crystalline ZnTe (F-43m) containing 6.25 Cl_Te impurities per hundred Te sites (1.1×10²¹ cm⁻³) (non-SOC calculation, ordered array of charge-neutral dopants, undoped r2SCAN+rVV10 cell parameters) was studied in r2SCAN (remark: not checked against measurements), where its energy separation of the L valley from the lowest conduction band minimum in the undoped crystal equals 0.355 eV and its doping-induced shift of the L valley relative to the conduction band edge equals 0.284 eV.
SiGe (F-43m) with Se on 1.56% of the Si sites (3.7×10²⁰ cm⁻³) (ordered alloy, periodic array of neutral dopants, at the undoped r2SCAN lattice, site symmetry -43m, no spin-orbit coupling) was studied in HSE06 on r²SCAN geometries (remark: not checked against measurements; its carriers are neither clearly free nor bound), where its energy separation of the L valley from the lowest conduction band minimum in the undoped crystal equals 0.427 eV.
Within LAK on r²SCAN geometries, ZnTe (F-43m) with Cl replacing 3.12% of the Te atoms (5.6×10²⁰ cm⁻³) (non-SOC calculation, ordered array of charge-neutral dopants, undoped r2SCAN+rVV10 cell parameters) (remark: not checked against measurements; its carriers are neither clearly free nor bound) is found to have an energy separation of the L valley from the lowest conduction band minimum in the undoped crystal of 0.255 eV.